With LAK on r2SCAN geometries, we obtain for a Ga atom (bonded to 4 O; 3.02 Å from the defect) at an O vacancy (charge +2; the missing O was bonded to 2 Ga and 1 Zn; nearest metals Zn at 2.2 Å, Ga at 2.3 Å, Ga at 2.3 Å, Ga at 3.0 Å and Ga at 3.2 Å) in amorphous In-Ga-Zn oxide (In:Ga:Zn = 1:2:1) (remark: such values missed their lab check; a learned potential made the glass) a quadrupole interaction constant C_Q of the ⁷¹Ga nucleus of 8.1 MHz. With r2SCAN ΔSCF on r2SCAN+rVV10 geometries, we obtain for a C atom (bonded to H and 2 C, and to Ru of the surface) of intact adsorbed acetylacetone (enol) on clean Ru(0001) (coverage 0.99 per nm²) (remark: not checked against measurements) a core-level C 1s binding-energy shift (relative to C bonded to H and 2 C in gaseous Hacac, after adding the adsorbate-free surface's work function) of -0.67 eV, an initial-state part of the C 1s shift (relative to C bonded to H and 2 C in gaseous Hacac, after adding the adsorbate-free surface's work function) of 2.14 eV and a final-state (screening) part of the C 1s shift (relative to C bonded to H and 2 C in gaseous Hacac, after adding the adsorbate-free surface's work function) of -2.81 eV. With LAK on r2SCAN geometries, we obtain for an In atom (with a share of the trapped electrons; neighbours O at 2.14, 2.18 and 2.24 Å; nearest metal Zn at 2.94 Å; 2.59 Å from the defect) at interstitial H (charge -1; as a hydroxyl; nearest metals Zn at 2.4 Å, In at 2.6 Å, In at 2.6 Å, Zn at 2.8 Å and In at 3.2 Å) in a-InGaZnO₄ (remark: such values missed their lab check, which had only other elements; a learned potential made the glass; it may ionize in a larger cell; metals trap two of the electrons, and in HSE06 such forms are almost never as stable as charge +1; includes a lasting rearrangement of the glass) a ¹¹⁵In nuclear quadrupole coupling constant (C_Q) of 192 MHz and an EFG tensor asymmetry of 0.66. Calculations on the reaction O-SiMe3* + InMe3 → O-InMe2* + SiMe4 (inhibitor's displacement; following O-H* + SiMe3(NMe2) → O-SiMe3* + HNMe2; the grafted Si is bonded to one O of the surface) on α-cristobalite SiO₂(101) with single silanols (one OH per surface Si) at 4.9 per nm² (1.63 nm² cell) with transition-state theory on r2SCAN+rVV10 (remark: not checked against measurements) yield a log10 k_ads→TS (k in s⁻¹) at 100 °C of -16.5, a log10 k_ads→TS (k in s⁻¹) at 200 °C of -10.3, a log10 k_ads→TS (k in s⁻¹) at 300 °C of -6.3 and a log10 k_ads→TS (k in s⁻¹) at 400 °C of -3.5. With DD-r2SCAN, we obtain for Os on the Al site in alpha-alumina (net spin 3 μB at charge +2 and 2 μB at charge +1) (remark: such values missed their lab check) an emission linewidth at 0 K for electron capture by the +2 charge state of 0.74 eV and a spectral width of the emission at T = 0 K (h⁺ capture, initial q = +1) of 0.74 eV. Calculations on an O atom (neighbours Ga at 1.81 Å (which has 4 O), Ga at 1.90 Å (3 O), Ga at 1.97 Å (5 O); 3.77 Å from the defect) at an O vacancy holding one H (charge 0; as H on metal; the missing O was bonded to 3 Ga; nearest metals Ga at 1.8 Å, Ga at 1.9 Å, Ga at 2.8 Å, Ga at 2.9 Å and Zn at 3.4 Å) in amorphous GaZnO_x (Ga/Zn = 5/1) with LAK on r2SCAN geometries (remark: not checked against measurements; a learned potential made the glass; the structure isn't a minimum in HSE06; this form is never the stable one in HSE06) yield a contact hyperfine parameter for O-17 of -86.0 MHz, a principal value of A(¹⁷O) with the smallest magnitude of -70.0 MHz, an intermediate-magnitude principal value of the ¹⁷O hyperfine tensor of -71.0 MHz and a ¹⁷O HFC tensor principal value of greatest magnitude of -116 MHz. Calculations on a surface Hf atom (bonded to 6 O, and to O of the adsorbate; 1.6 Å below the adsorbate-free surface's top heavy atom) beside intact adsorbed benzaldehyde on (1̄11)-oriented monoclinic HfO₂ after surface hydroxylation (2.3 × 10¹⁴ terminal and 2.3 × 10¹⁴ bridging OH groups/cm²) (coverage 0.76 per nm²) with r2SCAN on r2SCAN+rVV10 geometries yield a ground-state q_Bader(Hf) of 2.69 e and a Q_Bader of Hf (final state, incl. core-hole charge) of 2.84 e. Calculations on SiC (silicon carbide) (F4̄3m) (in shear on (111) along [-1-12], other stresses relaxed) with r²SCAN yield a Si-C bond length (most elongated bond of this type) under a shear strain of 0% of 1.886 Å, a Si-C bond length (most elongated bond of this type) under a shear strain of 1.4% of 1.886 Å, a Si-C bond length (most elongated bond of this type) under a shear strain of 3.5% of 1.887 Å, a Si-C bond length (most elongated bond of this type) under a shear strain of 7% of 1.891 Å, a Si-C bond length (most elongated bond of this type) under a shear strain of 10.5% of 1.897 Å and a Si-C bond length (most elongated bond of this type) under a shear strain of 14% of 1.908 Å. Calculations on a freestanding (011)-oriented ZrO₂ thin film 8 cation layers thick, cut from the ferroelectric orthorhombic Pca2_1 phase (polar axis c, at +1.5% biaxial strain, bare, faces named by its polarization as cut) with r2SCAN+rVV10 (remark: not checked against measurements; the film left that phase as it relaxed, and what it became depends on the search) yield an effective coordination number (ECoN) of cation layer 7 from the positive polar face of 6.3 and an effective coordination number (ECoN) of cation layer 8 from the positive polar face of 5.5. Calculations on a single Mo adatom on Mo(110) with 3% in-plane biaxial tension with transition-state theory on RPBE with r2SCAN+rVV10's prefactor (remark: not checked against measurements) yield a single-path hopping rate in the most favorable direction at 25 °C of 370 s⁻¹, a single-path hopping rate in the most favorable direction at 100 °C of 33000 s⁻¹, a single-path hopping rate in the most favorable direction at 250 °C of 5.4e+06 s⁻¹ and a single-path hopping rate in the most favorable direction at 400 °C of 9.2e+07 s⁻¹. Calculations on interstitial Ta in diamond cubic Si (Fd-3m) (net spin 2 μB at charge +1 and 1 μB at charge 0) with HISS (remark: the spin is unsure; such values missed their lab check) yield an emission linewidth at 0 K for electron capture by the +1 charge state of 0.11 eV and a spectral width of the emission at T = 0 K (h⁺ capture, initial q = 0) of 0.11 eV. Calculations on gaseous IrOCl4⁻ (triplet, anion of: tetrachlorooxoiridium) with ωB97M-V//ωB97X-D3(BJ) (remark: the singlet is spin-contaminated, so the true gap is probably about twice this) yield an electronic energy of the singlet state with respect to the triplet state of 0.31 eV.